Simulation summary

Calculations on In2O(PO4) (P-1, triclinic) with QSGW yield a calculated band gap Eg of 4.73 eV. With r2SCAN meta-GGA, we obtain for Sc24CrSe23S24 (P1, triclinic) a calculated band gap Eg of 0.40 eV.